RPBE ΔSCF on r2SCAN+rVV10 geometries run on Mo(110) (clean surface), surface Mo atom (bonded to 10 Mo, and to N of the adsorbate; 0.2 Å above the adsorbate-free surface's top heavy atom) beside intact adsorbed Mo(NMe2)4, areal coverage of 0.89 per square nanometer (remark: its lab check passed, but had no case like this; partly dissociated, with a bond stretched by over 18%) finished: core-level Mo 3d5/2 binding energy (from the Fermi level, calibrated to one measured line) = 227.91 eV, core-level Mo 3d5/2 binding-energy shift (relative to the substrate's own line) = 0.02 eV